cubic RhMn in No. 221 / DFT-PBEsol / density of electronic states g(E) within roughly 0.2 eV on either side of the Fermi level: 0.758 states/eV per atom / average band velocity magnitude at E_F: 4.187 10⁵ m/s / spin polarization near E_F: 76.06 % / Hill-averaged shear modulus G_H: 94.89 GPa / Hill Young's modulus E_H: 246.8 GPa / elastic tensor component C11: 290.4 GPa
hexagonal CsScTe₂ in No. 194, on the lattice of RbScTe2 / DFT-PBEsol / calculated bandgap: 0.71 eV
cubic WCo₇ in No. 225 / DFT-r2SCAN / magnetic moment: 1.11 Bohr magnetons per atom
ZnGeO3 in R-3 / GW (G0W0 from r²SCAN) / calculated bandgap: 3.56 eV